Calculated properties

Within DFT-r2SCAN, double perovskite La$_{2}$MgHfO$_{6}$ (at 600 kelvin) is found to have a median phonon MFP for thermal transport of 25 nm, a κ-weighted median phonon speed of 2.9 km s⁻¹ and a median τ of heat-carrying phonons of 6.9 ps.
InSbS (Cm) (at 300 kelvin) was studied in r2SCAN+rVV10, where its median phonon MFP for thermal transport equals 63 nm, its κ-weighted median phonon speed equals 1.8 km s⁻¹ and its median τ of heat-carrying phonons equals 34 ps.